Crystal	Space group	Functional	Cs3Ag3As2–Rb3Ag3As2 mixing energy (R-3m endmembers as reference) [meV atom⁻¹]
Ag3As2CsRb2	No. 166	WC	-13.68